formula; symmetry; functional; remark; calculated E_gap [eV]
Cd2SeBr2; P-3m1; HSE06+D3; -; 1.5
ThPtP; P-6m2; DFT-PBEsol; -; 0.0
CsTiF5; P4/m; DFT-HSE06; -; 6.4
NaCl-type thorium monoarsenide; -; r²SCAN+rVV10; -; 0.0
GaPH3Cl; Cm; DFT-HSE06; -; 4.2
SrCaIBr3; Pc; DFT-HSE06; -; 5.2
sodium tetrafluoroaurate(III); I4/mcm; DFT-HSE06; -; 4.2
TiSnO4; Cmmm; DFT-HSE06; -; 3.5
Dy2Hg2Sn; Immm; DFT-r2SCAN; 4f levels left out; 0.0
Zr2Te4O11Cl2; P-1; DD-r²SCANH with spin-orbit coupling; -; 5.0
NaInH4; I41/a; DFT-HSE06; -; 4.5
Ti2TcAl; Fm-3m; DFT-r2SCAN; -; 0.0
CuSiB6; Cmce; DFT-HSE06; -; 1.5
YCuCdP2; P21/m; r²SCAN+rVV10; -; 0.2
ThBeGa2B; I4mm; DFT-r2SCAN; -; 0.0
Cs4BrF2; R-3m; r²SCAN+rVV10; -; 0.0